## KHS (Pmm2, orthorhombic)
rev-vdW-DF2 results
remark: doubtful
hole effective mass (harmonic mean over directions): 0.993 m_e